Computed values

Q: What does DFT (r2SCAN) give for SrSbO₂Cl (Cmcm, no. 63)?
A: The electron density of states mass is 1.3 m_e, the effective density of conduction states at 300 K is 3.9e+19 per cm³, the distance to the next conduction band is 0.81 eV, the hole mass is 2.6 m_e, the hole density of states mass is 6.1 m_e and the effective density of valence states at 300 K is 3.7e+20 per cm³.

Task: estimate the DFT (r2SCAN) result for LiMnIO₆ (P312, no. 149).
Answer: nearest neighbours (I–O) 1.89 Å, nearest neighbours (Mn–O) 1.90 Å and nearest neighbours (Li–O) 2.24 Å

Task: estimate the DFT (r2SCAN) result for NdPdZn (P6̄2m, no. 189).
Answer: states at the Fermi level 0.63 per eV per atom

Q: What does r²SCAN+U give for LaTiO3 (R-3c)?
A: The gap slope with pressure is -15.0 meV/GPa, the calculated gap slope with log volume is 2.66 eV, the calculated least direct gap slope with log volume is 1.33 eV, the log moment slope with log volume is 0.45 and the hydrostatic bulk modulus is 177 GPa.

Q: What does DFT (r2SCAN) give for HfTiNi2 (R-3m)?
A: The colour CIELAB (L*) is 77, the colour CIELAB (a*) is -2, the colour CIELAB (b*) is 9 and the colour CIELAB (C*) is 10.

Q: What does r²SCAN+rVV10 give for Y₆Te₃Se₂S (C2/m, no. 12)?
A: The electrons per atom (filled shells, Y 4d) is 2.2, the electrons per atom (filled shells, Te 5s) is 1.6, the band centre from the Fermi level (filled shells, Te 5s) is -12.64 eV, the electrons per atom (filled shells, Te 5p) is 4.6, the band centre from the Fermi level (filled shells, Te 5p) is -4.23 eV and the electrons per atom (filled shells, Se 4p) is 4.6.

Task: estimate the DFT (r2SCAN) result for Ca₄AmN₅ (I4/m, no. 87).
Answer: states at Fermi level with spin-orbit coupling 0.27 per eV per atom

Q: What does hybrid DFT (HSE06) give for CsLiTiF₆ (Pbcn, no. 60)?
A: The calculated least direct gap is 7.14 eV and the calculated band gap with spin-orbit coupling is 7.12 eV.